{"compound": "3C-carborundum", "system": "point defect Zn_Si, lowest formation energy configuration for each q", "method": "HSE06", "remark": "not checked against measurements", "lowest principal value of the elastic dipole (positive if it expands the crystal) (charge -1, Fermi level at the valence band top) [eV]": 3.7, "middle principal value of the elastic dipole (positive if it expands the crystal) (charge -1, Fermi level at the valence band top) [eV]": 10.3, "highest principal value of the elastic dipole (positive if it expands the crystal) (charge -1, Fermi level at the valence band top) [eV]": 10.3}